At the r2SCAN+rVV10 level, cesium promethium uranium sulfide (Cs2Pm2US6) (No. 12) shows a U–S nearest-neighbor distance of 2.73 Å, a Pm–S nearest-neighbor distance of 2.82 Å and a Cs–S nearest-neighbor distance of 3.50 Å. At the DFT-r2SCAN level, Co22B6Sb (No. 225) shows a Co–B nearest-neighbor distance of 2.07 Å, a distance between nearest cobalt atoms of 2.26 Å and a Co–Sb nearest-neighbor distance of 2.57 Å. According to r2SCAN+U, Ni(OH)2 (Cm) has an O–H nearest-neighbor distance of 0.96 Å and a Ni–O nearest-neighbor distance of 2.03 Å. According to DFT-r2SCAN, cerium dysprosium thulium nitride (CeDy2TmN4) (No. 10) has a Tm–N nearest-neighbor distance of 2.43 Å, a Dy–N nearest-neighbor distance of 2.44 Å and a Ce–N nearest-neighbor distance of 2.45 Å. At the DFT-r2SCAN level, Y2MgFeC (P4/mmm) shows a Fe–C nearest-neighbor distance of 1.90 Å, an Y–C nearest-neighbor distance of 2.53 Å and an Y–Mg nearest-neighbor distance of 3.16 Å. At the DFT-r2SCAN level, strontium lanthanum nickel boride (SrLaNi8B2) (No. 191) shows a Ni–B nearest-neighbor distance of 2.03 Å, a distance between nearest nickel atoms of 2.50 Å, a Sr–Ni nearest-neighbor distance of 2.90 Å and a La–Ni nearest-neighbor distance of 2.94 Å. According to DFT-r2SCAN, BaCuZnP2 (C2/m) has a Cu–P nearest-neighbor distance of 2.36 Å, a Zn–P nearest-neighbor distance of 2.40 Å and a Ba–P nearest-neighbor distance of 3.21 Å. According to r2SCAN+U, potassium copper palladium fluoride (K2Cu3PdF12) (No. 5) has a Cu–F nearest-neighbor distance of 1.89 Å, a Pd–F nearest-neighbor distance of 1.92 Å and a K–F nearest-neighbor distance of 2.74 Å. At the DFT-r2SCAN level, Li4Ca3Cr2N6 (C2/m) shows a Cr–N nearest-neighbor distance of 1.79 Å, a Li–N nearest-neighbor distance of 1.99 Å and a Ca–N nearest-neighbor distance of 2.42 Å. According to DFT-r2SCAN, Sc4CoCu3 (P4/mmm) has a Sc–Co nearest-neighbor distance of 2.74 Å and a Sc–Cu nearest-neighbor distance of 2.80 Å. At the r2SCAN+rVV10 level, TaTeBr9 (No. 11) shows a Ta–Br nearest-neighbor distance of 2.44 Å and a Te–Br nearest-neighbor distance of 2.52 Å. According to r2SCAN+U, Co2IO6 (No. 10) has an I–O nearest-neighbor distance of 1.85 Å and a Co–O nearest-neighbor distance of 1.92 Å. At the DFT-r2SCAN level, La2Pd4AlSn3 (P-4m2) shows a Pd–Al nearest-neighbor distance of 2.62 Å, a Pd–Sn nearest-neighbor distance of 2.62 Å and a La–Sn nearest-neighbor distance of 3.45 Å. According to DFT-r2SCAN, Sr3Ca4Ag4 (Immm) has a Ca–Ag nearest-neighbor distance of 3.12 Å and a Sr–Ag nearest-neighbor distance of 3.36 Å. At the r2SCAN+rVV10 level, Cs2MgBe2Se4 (C2/m) shows a Be–Se nearest-neighbor distance of 2.20 Å, a Mg–Se nearest-neighbor distance of 2.68 Å and a Cs–Se nearest-neighbor distance of 3.54 Å. According to DFT-r2SCAN, Rb2Mo2O7 (Ama2) has a Mo–O nearest-neighbor distance of 1.72 Å and a Rb–O nearest-neighbor distance of 2.84 Å. At the r2SCAN+rVV10 level, C12H8BrCuN2 (P-1) shows a H–C nearest-neighbor distance of 1.08 Å, a distance between nearest carbon atoms of 1.21 Å, a N–C nearest-neighbor distance of 1.34 Å, a N–Cu nearest-neighbor distance of 1.95 Å and a Cu–Br nearest-neighbor distance of 2.52 Å. At the r2SCAN+rVV10 level, CsRbSiOSeS (C2/m) shows a Si–O nearest-neighbor distance of 1.70 Å, a Si–S nearest-neighbor distance of 2.07 Å, a Si–Se nearest-neighbor distance of 2.22 Å, a Rb–S nearest-neighbor distance of 3.27 Å and a Cs–O nearest-neighbor distance of 3.29 Å. According to DFT-r2SCAN, platinum zinc boride (Pt3ZnB) (No. 12) has a Pt–B nearest-neighbor distance of 2.15 Å and a Pt–Zn nearest-neighbor distance of 2.58 Å. According to DFT-r2SCAN, barium molybdenum arsenide (Ba2Mo3As3) (No. 187) has a distance between nearest molybdenum atoms of 2.65 Å, a Mo–As nearest-neighbor distance of 2.68 Å and a Ba–As nearest-neighbor distance of 3.19 Å. At the r2SCAN+U level, Ba3Mn2Ge4O14 (No. 5) shows a Ge–O nearest-neighbor distance of 1.71 Å, a Mn–O nearest-neighbor distance of 1.88 Å and a Ba–O nearest-neighbor distance of 2.61 Å. At the r2SCAN+U level, sodium copper chromium fluoride (Na2CuCrF7) (No. 62) shows a Cr–F nearest-neighbor distance of 1.90 Å, a Cu–F nearest-neighbor distance of 1.90 Å and a Na–F nearest-neighbor distance of 2.22 Å. At the DFT-r2SCAN level, uranium ruthenium platinum silicide (U2RuPt3Si4) (No. 115) shows a Pt–Si nearest-neighbor distance of 2.40 Å, a Ru–Si nearest-neighbor distance of 2.46 Å and a U–Si nearest-neighbor distance of 3.18 Å. According to DFT-r2SCAN, sodium calcium gallium fluoride (NaCa2GaF8) (No. 65) has a Ga–F nearest-neighbor distance of 1.89 Å, a Na–F nearest-neighbor distance of 2.14 Å and a Ca–F nearest-neighbor distance of 2.19 Å. According to DFT-r2SCAN, intermetallic YCrAl5 (No. 123) has a Cr–Al nearest-neighbor distance of 2.56 Å, a distance between nearest aluminum atoms of 2.76 Å and an Y–Al nearest-neighbor distance of 3.01 Å. At the DFT-r2SCAN level, lanthanum nickel platinum antimonide (La2Ni3PtSb4) (No. 115) shows a Ni–Sb nearest-neighbor distance of 2.51 Å, a Pt–Sb nearest-neighbor distance of 2.65 Å and a La–Ni nearest-neighbor distance of 3.34 Å. According to r2SCAN+rVV10, intermetallic RbNaAgBi (No. 11) has an Ag–Bi nearest-neighbor distance of 2.78 Å, a Na–Bi nearest-neighbor distance of 3.29 Å and a Rb–Ag nearest-neighbor distance of 3.50 Å. According to r2SCAN+rVV10, C8H12Cl2CuN6 (No. 14) has a C–H nearest-neighbor distance of 1.07 Å, a C–N nearest-neighbor distance of 1.32 Å, a Cu–N nearest-neighbor distance of 1.98 Å and a Cu–Cl nearest-neighbor distance of 2.31 Å. According to r2SCAN+rVV10, Ba4MnP4 (P42/nmc) has a Mn–P nearest-neighbor distance of 2.33 Å and a Ba–P nearest-neighbor distance of 3.30 Å. According to DFT-r2SCAN, strontium palladium silicide (Sr4Pd4Si3) (No. 15) has a Pd–Si nearest-neighbor distance of 2.45 Å and a Sr–Pd nearest-neighbor distance of 2.99 Å. According to r2SCAN+rVV10, rhodium bismuth telluride (RhBi3Te) (No. 11) has a Rh–Bi nearest-neighbor distance of 2.74 Å and a Bi–Te nearest-neighbor distance of 3.06 Å. At the DFT-r2SCAN level, NaLaSiS4 (P21) shows a Si–S nearest-neighbor distance of 2.09 Å, a La–S nearest-neighbor distance of 2.88 Å and a Na–S nearest-neighbor distance of 2.94 Å.